Crystal; Case; Method; Remark; Hf 4f7/2 binding energy shift relative to the substrate peak [eV]
fluorinated monoclinic HfO2(-111), with 18.3 F per nm²; "surface Hf atom (bonded to 3 O and 4 F, and to Cl of the adsorbate; 2.0 Å below the adsorbate-free surface's top heavy atom) beside intact adsorbed ZrCl4, coverage 0.76 per nm²"; HSE06 ΔSCF on r2SCAN+rVV10 geometries; "its lab check passed, but had no case like this; the surface is metastable, as it has a lower form; partly dissociated, with a bond stretched by over 18%; less sure, as electrons probably drifted into a level that the hole pulls down; less sure for a transition metal in a compound"; 1.05